Computed values

DFT (PBEsol) predicts that ScHfB4 (Immm) has a volume of 9.8 Å³ per atom.